DFT results

| Formula | Space group | System | Method | Remark | Result |
|---|---|---|---|---|---|
| W | Pm-3n | Si diffusion via vacancies, on W's site, paired with a vacancy of W | optB86b-vdW on r2SCAN geometries | not checked against measurements | migration energy in the (001) plane 2.50 eV; upper-bound activation energy for migration in three dimensions 2.64 eV; maximum saddle-point energy of the dopant-moving jumps, with the lowest dopant–vacancy pair as zero 1.38 eV; solute–vacancy binding energy (positive = attractive) 0.26 eV |
| Ta2N | P-31m | In diffusion via vacancies, on Ta's site, paired with a vacancy of Ta | PBEsol on r2SCAN geometries | not checked against measurements; activation energies built on it missed their lab check | migration energy in the (001) plane 3.98 eV; upper-bound activation energy for migration in three dimensions 4.43 eV; maximum saddle-point energy of the dopant-moving jumps, with the lowest dopant–vacancy pair as zero 0.94 eV |
| Ni2Si | Pnma | interstitial Sb diffusion, axes b < a < c | optB86b-vdW on r2SCAN geometries | not checked against measurements; the whole cell distorts, so it may depend on the cell's size | migration energy along [010] 1.80 eV; migration energy for three-dimensional diffusion 1.98 eV; formation energy of the highest transition state for Sb migration, referenced to bulk Sb 7.16 eV |
| Ti3SiC2 | P63/mmc | interstitial Pd diffusion | PBEsol on r2SCAN geometries | not checked against measurements | migration energy in the (001) plane 0.20 eV; formation energy of the highest transition state for Pd migration, referenced to bulk Pd 0.71 eV |
| Ta2AlC | P63/mmc | Re diffusion via vacancies, on Al's site, paired with a vacancy of Al | RPBE on r2SCAN geometries | not checked against measurements; activation energies built on it missed their lab check | migration energy in the (001) plane 1.34 eV; maximum saddle-point energy of the dopant-moving jumps, with the lowest dopant–vacancy pair as zero 1.34 eV |
| OsAl | Pm-3m | Be diffusion via vacancies, on Al's site, paired with a vacancy of Al | PBEsol on r2SCAN geometries | not checked against measurements; an upper bound; activation energies built on it missed their lab check | migration energy for three-dimensional diffusion 3.63 eV; maximum saddle-point energy of the dopant-moving jumps, with the lowest dopant–vacancy pair as zero 3.10 eV |
| ZrC | Fm-3m | Ni diffusion via vacancies, on C's site, paired with a vacancy of C | RPBE on r2SCAN geometries | not checked against measurements; activation energies built on it missed their lab check | migration energy for three-dimensional diffusion 2.45 eV; maximum saddle-point energy of the dopant-moving jumps, with the lowest dopant–vacancy pair as zero 0.96 eV |
| Ti | P63/mmc | interstitial Li diffusion | r²SCAN | not checked against measurements; a lower path may be missing; activation energies built on it missed their lab check | migration energy along [001] 0.20 eV; upper-bound activation energy for migration in three dimensions 0.41 eV |
| BN | F-43m | interstitial Cr diffusion, path: the lowest for long-range travel, charge 0 | r²SCAN | not checked against measurements | migration barrier 4.24 eV; pressure derivative of the migration barrier, dE_m/dP 2.7 Å³; lowest slope of migration energy vs. tensile biaxial strain in the (001) plane among hop orientations -287 meV/%; rate of change of the diffusion barrier with equibiaxial tensile strain in the (001) plane, highest value over orientations -9 meV/%; min. dE_m/dε over orientations (uniaxial stress ∥ [110], tensile ε > 0) -308 meV/%; (∂E_m/∂ε)_max over orientations, uniaxial stress along [110], tension positive 299 meV/% |
| Al | Fm-3m | Bi diffusion via vacancies, on Al's site, paired with a vacancy of Al | RPBE on r2SCAN geometries | not checked against measurements | migration energy for three-dimensional diffusion 0.64 eV; maximum saddle-point energy of the dopant-moving jumps, with the lowest dopant–vacancy pair as zero 0.23 eV; solute–vacancy binding energy (positive = attractive) 0.45 eV |
| Ta4N5 | I4/m | interstitial Cr diffusion | RPBE on r2SCAN geometries | not checked against measurements; a lower path may be missing | migration energy along [001] 4.43 eV; upper-bound activation energy for migration in three dimensions 4.91 eV; formation energy of the highest transition state for Cr migration, referenced to bulk Cr 6.15 eV |
| diffusion of the pair of substitutional As and a vacancy on Si sites along the Σ5 (001) twist grain boundary in diamond-cubic Si | - | charge 0 | GGA-PBEsol | not checked against measurements; the saddle's electronic state is unsure | migration barrier along [310] 1.75 eV; lowest activation energy for migration along the boundary minus that in the bulk 0.79 eV; migration barrier in the easiest direction minus the bulk's, plus the segregation energy -0.96 eV |